DFT results

## Sr₂Cu₃O₅ (Cmmm), S dopant on an O site (S_{O}) (site 2 of 3), substitution level 1/20
r2SCAN results
substitutional energy: 2.3 eV

## ZrTi3Ni4Ge4 (P-43m)
LDA results
formation energy referenced to the F4̄3m phases of TiNiGe and ZrNiGe: 16.82 meV/atom

## In2SeS (Pmn21)
revTPSS results
remark: doubtful: it includes the strain energy of another functional's geometry
ΔE_f: -0.5 eV per atom

## Nb₁₄RuPt (Cmmm), neutral Nb vacancy (V_{Nb}) (site 4 of 6), 32-atom supercell, referenced to the pure elements
PET-MAD-S 1.6 (machine-learned potential) results
E_f: 2.2 eV

## KH3Cu2S2O10 (C2/m), neutral O vacancy (site 4 of 4), 36-atom cell
r2SCAN results
total magnetization of the cell: 4 μ_B
largest atomic spin magnetic moment: 0.733 μ_B

## (101̄1)-oriented ScCo₆Ge₆ surface (P6/mmm), 3.8-Å-thick slab
HISS results
remark: doubtful: it includes the strain energy of another functional's geometry
γ_surf: 1.9 J/m²

## BaTa₂O₆ (P4/mmm)
r2SCAN results
cell length a: 3.967 Å
c-axis length: 8.080 Å

## USeTe (Pnma)
LDA results
magnetization M: 0.7 μB/atom
measured: saturation moment per atom 0.3 μB (PbCl2 type)

## Mg₄ZnGa, (110) surface slab, thickness ≈ 12 Å, Si substituted for the outermost Ga
PBEsol results
mean nearest-neighbour (NN) spacing: 2.805 Å
thickness between the outermost atoms: 9.265 Å
substituent–host nearest-neighbor distance in the film: 2.781 Å

## CaAu₅Ga₂ (Immm)
r2SCAN results
V/N: 20 Å^3/atom

## (110)-oriented CoNi₅ surface (P4/mmm), 5.2-Å-thick slab
PBEsol results
remark: doubtful
mean density of states in a window of roughly ±0.2 eV centred on E_F: 1.597 states/eV per atom
spin polarization near the Fermi level: -68.57 %

## Rh₂Pd₇ (P3̄1m)
r2SCAN+SOC results
mean density of states in a window of roughly ±0.4 eV centred on E_F: 1.678 states/eV per atom